formula; space group; functional; N(E) within ~0.2 eV of EF [states/eV per atom]; largest single-site spin moment (m_max) [μB]; maximum on-site orbital magnetic moment (absolute value) [μB]
orthorhombic FePtO3; Cmmm, no. 65; PBEsol+SOC; 0.603; 3.691; 0.116